Simulation summary

Nb6TaC3N4 (Cm, no. 8), substitutional oxygen on the nitrogen site (O_N) (site 4 of 4), 1 out of 12 by PBEsol -> substitution energy -1.9 eV
Ta2Ru5Al3 (P-1), neutral Al-on-Ru antisite (site 2 of 3), 30-atom cell by r²SCAN+SOC -> density of states within about 0.4 eV of the Fermi level 0.311 states/eV per atom
SnZnCu2SSe3 (P1, no. 1), substitutional chlorine on the sulfur site (Cl_S), 1 out of 4 by r²SCAN+D3(BJ)-ATM -> substitution energy 0.5 eV
HgCd2SSe2 (11-20) surface (P3m1, no. 156), film 4.3 angstroms in thickness by r2SCAN -> electron affinity 3.9 eV
Ga2CdGeN4 (I-42m, no. 121) by PBEsol (remark: doubtful) -> static permittivity 11
ordered Cd0.125Zn0.875S0.75Se0.25 (P1, no. 1), neutral sulfur monovacancy (V_S) (site 1 of 6), 32-atom cell, μ_i = μ_i(pure element) by PBEsol -> defect formation energy 3.1 eV
IrLaSbO (P4/nmm, no. 129) by r²SCAN-L -> density of states within about 0.4 eV of the Fermi level 0.372 states/eV per atom
Sc4Te3Se (Pm-3m) by r2SCAN (remark: doubtful: the cell and its end members may not have kept one structure) -> energy of mixing from ScSe and ScTe in the Fm-3m structure 46.26 meV/atom